DFT results

r2SCAN+D3(BJ) gives a two-dimensional crystal of BiSbSeTe₂ (#160) (1 layer) (remark: doubtful) a conduction band minimum below the vacuum level of 4.3 eV.